| Formula | Symmetry | System | Method | Remark | Result |
|---|---|---|---|---|---|
| diamond cubic Si | Fd-3m, cubic | Pt–S defect pair (Pt_{Si}–S_{Si}), charge +1, spin 1/2, about C1 symmetry, nucleus: S with 3 Si at 2.33 Å and 1 Pt at 2.45 Å, part of the defect, 2.45 Å from the atom with the most spin | DD-PBE0 on HSE06 geometries | rough, as it's sensitive to the k-mesh; the isotropic part lacks core polarization | isotropic ³³S hyperfine constant -2.42 MHz; dipolar part T of the ³³S hyperfine tensor (A∥ = A_iso + 2T) -0.59 MHz |
| clean tungsten (110) surface | - | ordered monolayer of the carboxylic acid C12H22O2 (R-COOH → RCOO* + ½ H2, R = undec-10-enyl), surface density 4.04 molecules per nm², 2 in each cell | rev-vdW-DF2 | this kind of calculation missed its lab check; such tilts were far too large; a carboxylate has bent over, and binds through its carbon too | mean chain tilt from the substrate normal 44 deg |
| gas-phase dissociation ScCp2Br → ScCpBr + Cp | - | - | r2SCAN-D4//ωB97X-D3(BJ) | not checked against measurements | BDE(0 K) 4.09 eV |
| amorphous In-Ga-Zn oxide (In:Ga:Zn = 1:1:4) | - | O atom (bonded to 2 Ga and 2 Zn; 2.60 Å from the defect) at an O vacancy with one H 3.8 Å away (charge -1; as H on metal; the missing O was bonded to 1 In, 1 Ga and 2 Zn; the metals nearest to the vacant site are Zn at 1.6 Å, In at 1.6 Å, Zn at 2.1 Å, Zn at 2.4 Å and Ga at 2.9 Å) | LAK on r2SCAN geometries | such values missed their lab check; a learned potential made the glass; it may ionize in a larger cell; metals trap two of the electrons, and in HSE06 such forms are almost never as stable as charge +1 | electric quadrupole coupling constant C_Q of the O-17 nucleus 3.25 MHz |